At the r2SCAN meta-GGA level, a neutral Pt vacancy in YPtPdIn (space group P63mc) (32-atom cell) shows a mean outward shift of the defect site's first shell of neighbours of -0.003 Å and a largest shift of a host atom of 0.068 Å.

According to r2SCAN meta-GGA, a neutral Al-on-Pt antisite in PtNiAl2 (space group I-4m2) (36-atom cell) has a mean outward shift of the defect site's first shell of neighbours of -0.024 Å and a largest shift of a host atom of 0.262 Å.